At the MACE-MPA-0 (machine-learned potential) level, a neutral rhodium vacancy defect (site 1 of 4) in MgY₃Rh₈ in No. 8 (36-atom simulation cell, with respect to the elemental phases) shows a formation energy of 1.77 eV.

According to AM05, molybdenum-site titanium in lacunar spinel Mo₄AlS₈ in No. 216 (1 out of 8) has a density of states within about 0.4 eV of the Fermi level of 0.451 states/eV per atom, a net spin moment of the cell of 0.001 μB and a largest spin moment on one atom of 0.000 μB.

At the PBEsol level, YLuO3 in R-3 shows a bulk modulus of 154 GPa.

According to HISS, CoNi₂Te₂ (010) in No. 72 (10.4 Å thick) has a work function of 4.82 eV.

At the HSE06 level, germanium-site gold in Sr₂GeAsSb in No. 2 (1 out of 6) shows a density of states within about 0.4 eV of the Fermi level of 0.139 states/eV per atom.

At the PET-MAD-S 1.6 (machine-learned potential) level, Nb3W in R-3m shows an elastic constant C44 of 34.88 GPa, a Poisson's ratio (Hill average) of 0.388, a longitudinal speed of sound in a polycrystal of 4.107 km/s, a transverse speed of sound in a polycrystal of 1.757 km/s and an elastic Debye temperature of 227.8 K.

According to r2SCAN+rVV10, VMo₆ (10-11) in No. 166 (7.5 Å thick) has a work function of 4.16 eV.

According to HSE06, palladium-site ruthenium in A15 V₃Pd in No. 223 (1 out of 8) has a density of states within about 0.4 eV of the Fermi level of 0.811 states/eV per atom.

At the PBEsol+D3(BJ) level, Sr3Lu4O9 in R3 shows a calculated widest gap near the Fermi level of 3.186 eV and a calculated gap between filled and empty levels of 3.186 eV.

According to r2SCAN, BaSr3Cu2Si4O14 in Cm has a net magnetic moment of 0.08 μB/atom.

According to PBE0, Al₂InSi₃C₃N₃ in No. 157 has a volume of 11.0 Å³/atom.

According to HSE06, TaNb₂Al (110) in No. 123 (9.5 Å thick) has a density of states within about 0.2 eV of the Fermi level of 0.644 states/eV per atom.

At the LDA level, a neutral zirconium vacancy defect (8-fold site) in Zr₂Sb in No. 139 (30-atom supercell, Zr-rich conditions) (remark: doubtful: it includes the strain energy of another functional's geometry) shows a formation energy of 1.85 eV.

At the rVV10 level, oxygen-site selenium in O1-nickel dioxide in No. 164 (1 out of 18) shows a calculated gap between filled and empty levels of 0.110 eV.

At the r2SCAN level, a neutral strontium vacancy defect in Sr₂Pt₆BP in No. 166 (30-atom simulation cell, with respect to the elemental phases) shows a formation energy of 4.03 eV.

According to TM, arsenic-site palladium in Cu₃AsS₄ in No. 215 (1 out of 4) has a density of states within about 0.4 eV of the Fermi level of 0.471 states/eV per atom.